Simulation summary

Q: What does r2SCAN, without spin-orbit coupling, averaged at 300 K, over all directions give for ordered ZnSn0.5Si0.5P2 (space group I-4, no. 82)?
A: The ⟨mh*⟩ is 0.46 m_0.

Q: What does r2SCAN+rVV10, without spin-orbit coupling, averaged at 300 K, over all directions give for Na2SrTeI2 (space group I4/mmm)?
A: The ⟨mh*⟩ is 0.68 m_0.

Task: estimate the r2SCAN, averaged at 300 K, over all directions result for zinc beryllium sulfide (ZnBeS2) (space group P41212, no. 92).
Answer: ⟨mh*⟩ 0.91 m_0

Task: estimate the r2SCAN+rVV10, averaged at 300 K result for ilmenite-type ZnGeO3 (space group R-3).
Answer: ⟨mh*⟩ 2.97 m_0